Relaxed structures from a DFT study of the gas-phase abstraction Mo((CH3)3CN)2Cl2 + H → Mo(CH3C(CH2)(CH3)N)((CH3)3CN)Cl2 + H2

They can include metastable forms and fragments. Learned potentials proposed many of the starting structures.

The reactants' complex (8 C, 2 Cl, 19 H, 1 Mo and 2 N atoms, doublet), relaxed in ωB97X-D3(BJ):
32
pbc="F F F"
Mo -0.142 1.843 -0.727
C 1.161 -1.629 -1.352
H 0.865 -1.687 -0.295
H 2.122 -1.096 -1.416
H 1.302 -2.654 -1.728
C 0.093 -0.905 -2.179
C -1.281 -1.57 -2.023
H -1.589 -1.586 -0.967
H -2.041 -1.018 -2.595
H -1.244 -2.606 -2.395
C 0.504 -0.85 -3.657
H 1.47 -0.335 -3.768
H -0.249 -0.303 -4.244
H 0.598 -1.869 -4.064
N -0.023 0.464 -1.717
C 1.386 0.125 2.321
H 1.473 -0.463 3.248
H 1.72 -0.496 1.477
H 2.055 0.996 2.393
C -0.065 0.581 2.119
C -0.516 1.48 3.279
H -0.492 0.919 4.227
H -1.542 1.84 3.109
H 0.147 2.353 3.369
C -1.011 -0.615 1.967
H -0.689 -1.265 1.142
H -1.024 -1.21 2.893
H -2.035 -0.269 1.757
N -0.117 1.384 0.913
Cl -2.197 2.766 -1.134
Cl 1.744 3.085 -1.108
H -0.386 4.589 1.152
